formula; space group; system; functional; remark; substitution energy [eV]
Cd4Mg2S3Se3; P-3m1; I-on-S substitution (next to 6 Mg), 1 out of 9; revTPSS; doubtful: it includes the strain energy of another functional's geometry; 1.04